1. AuAl2 (gold dialuminide) (Fm-3m, No. 225), Pd in solid solution, rich limits from the elemental reference phases or the onset of spontaneous vacancy formation, neglecting secondary compound phases: PBEsol on r²SCAN geometries (remark: the same calculation in r2SCAN missed its lab check) Au-rich equilibrium activation enthalpy of diffusion via V_Al, with its most stable site as the zero of energy 2.41 eV, activation energy for Al-vacancy-mediated diffusion at equilibrium under Al-rich conditions, referenced to the most stable site 5.13 eV
2. NiAl (nickel monoaluminide) (Pm-3m, No. 221), V in solid solution, rich limits from the elemental reference phases or the onset of spontaneous vacancy formation, neglecting secondary compound phases: RPBE on r²SCAN geometries (remark: the same calculation in r2SCAN missed its lab check) Ni-rich equilibrium activation enthalpy of diffusion via V_Al, with its most stable site as the zero of energy 2.72 eV, activation energy for Al-vacancy-mediated diffusion at equilibrium under Al-rich conditions, referenced to the most stable site 4.19 eV
3. NbAl3 (niobium trialuminide) (I4/mmm, No. 139), Be in solid solution, rich limits from the elemental reference phases or the onset of spontaneous vacancy formation, neglecting secondary compound phases: DFT (r2SCAN) (remark: this method missed its lab check) Nb-rich equilibrium activation enthalpy of diffusion via V_Al, with its most stable site as the zero of energy 3.15 eV, activation energy for Al-vacancy-mediated diffusion at equilibrium under Al-rich conditions, referenced to the most stable site 3.79 eV
4. PtAl2 (platinum dialuminide) (Fm-3m, No. 225), Os in solid solution, rich limits from the elemental reference phases or the onset of spontaneous vacancy formation, neglecting secondary compound phases: optB86b-vdW on r²SCAN geometries (remark: the same calculation in r2SCAN missed its lab check) Pt-rich equilibrium activation enthalpy of diffusion via V_Al, with its most stable site as the zero of energy 2.56 eV, activation energy for Al-vacancy-mediated diffusion at equilibrium under Al-rich conditions, referenced to the most stable site 7.18 eV
5. RuAl (ruthenium monoaluminide) (Pm-3m, No. 221), K in solid solution, rich limits from the elemental reference phases or the onset of spontaneous vacancy formation, neglecting secondary compound phases: PBEsol on r²SCAN geometries (remark: the same calculation in r2SCAN missed its lab check; this route is in doubt) Ru-rich equilibrium activation enthalpy of diffusion via V_Al, with its most stable site as the zero of energy 5.57 eV, activation energy for Al-vacancy-mediated diffusion at equilibrium under Al-rich conditions, referenced to the most stable site 9.33 eV
6. Al3Sc (scandium trialuminide) (Pm-3m, No. 221), Ca in solid solution, rich limits from the elemental reference phases or the onset of spontaneous vacancy formation, neglecting secondary compound phases: DFT (r2SCAN) (remark: this method missed its lab check) activation energy for Al-vacancy-mediated diffusion at equilibrium under Al-rich conditions, referenced to the most stable site 5.12 eV, Sc-rich equilibrium activation enthalpy of diffusion via V_Al, with its most stable site as the zero of energy 1.86 eV
7. Ni2Al3 (P-3m1, No. 164), Sc in solid solution, rich limits from the elemental reference phases or the onset of spontaneous vacancy formation, neglecting secondary compound phases: PBEsol on r²SCAN geometries (remark: the same calculation in r2SCAN missed its lab check; this route is in doubt) Ni-rich equilibrium activation enthalpy of diffusion via V_Al, with its most stable site as the zero of energy 2.61 eV, activation energy for Al-vacancy-mediated diffusion at equilibrium under Al-rich conditions, referenced to the most stable site 3.64 eV
8. RhAl (rhodium aluminide) (Pm-3m, No. 221), K in solid solution, rich limits from the elemental reference phases or the onset of spontaneous vacancy formation, neglecting secondary compound phases: optB86b-vdW on r²SCAN geometries (remark: the same calculation in r2SCAN missed its lab check; this route is in doubt) Rh-rich equilibrium activation enthalpy of diffusion via V_Al, with its most stable site as the zero of energy 1.86 eV, activation energy for Al-vacancy-mediated diffusion at equilibrium under Al-rich conditions, referenced to the most stable site 3.65 eV